crystal	symmetry	system	theory	Gd IS (vs. SmPd<sub>3</sub> source) [mm/s]	electric quadrupole interaction parameter eQV_zz for gadolinium [mm/s]	principal EFG component V<sub>zz</sub> at the Gd site [×10²¹ V/m²]	quadrupole asymmetry parameter for gadolinium
gadolinium scandium silicide GdScSi	#139	Gd-155 Mossbauer data	r²SCAN	0.43	-1.91	-4.34	0.00
BaGdO3	R-3c	155Gd Mössbauer spectrum	r²SCAN	0.10	1.84	4.17	0.00